HSEsol run on In4Te3 [R-3m] finished: N(E) within ~0.2 eV of EF = 0.401 states/eV per atom
r²SCAN run on HfPd [P4/nmm] finished: N(E) within ~0.2 eV of EF = 0.756 states/eV per atom